When the reaction 1/2 H2(g) → H(surface) on Si(111), with one H on each top Si atom, after adsorbing 1.7 H per nm² (1.15 nm² cell) is calculated with RPBE//r2SCAN+rVV10 (remark: r2SCAN+rVV10 missed its lab check on metals; a rebuilt layer, which a real surface needn't reach), the mean reaction energy (from zero up to this coverage) is 0.34 eV.

When the reaction HBr(g) → HBr(surface, split or whole) on initially clean m-HfO2(-111) with an adsorbed HBr density of 1.5 × 10¹⁴ cm⁻² (in-plane supercell area: 1.31 nm2) is calculated with HSE06//r2SCAN+rVV10 (remark: not checked against measurements), the mean reaction energy (from zero up to this coverage) is -1.90 eV and the mean reaction energy (from 0.8 per nm² up to this coverage) is -1.88 eV.

When the reaction H(surface) + HBr(g) → Br(surface) + H2(g) on (100)-(2×1) Si0.5Ge0.5 with a single H on each dimer atom, after trading 6.5 H per nm² for Br (in-plane supercell area: 1.23 nm2) is calculated with r2SCAN+rVV10 (remark: this method missed its lab check on metals; one random arrangement of the alloy), the mean reaction energy (from zero up to this coverage) is -0.83 eV and the mean reaction energy (from 4.9 per nm² up to this coverage) is -0.70 eV.

When the reaction 1/2 Cl2(g) → Cl(surface) on Cl-adsorbed Cu(111) (θ = 1.5 Cl/nm², initially adsorbate-free surface) (in-plane supercell area: 0.66 nm2) is calculated with RPBE//r2SCAN+rVV10 (remark: r2SCAN+rVV10 missed its lab check), the mean reaction energy (from zero up to this coverage) is -1.46 eV.